Calculated properties

OPTiY [P4/nmm, no. 129] was studied in r2SCAN, where its calculated density equals 4.561 g/cc, its average nearest-neighbor distance ⟨dNN⟩ equals 2.352 Å, its a-axis length equals 3.976 Å, its cell parameter along the c axis equals 8.462 Å and its mean distance between the titanium site and the 4 closest atoms equals 2.453 Å.

Ga3SbTe2 [P-3m1] was studied in PBEsol, where its average volume per atom equals 23.9 Å^3/atom.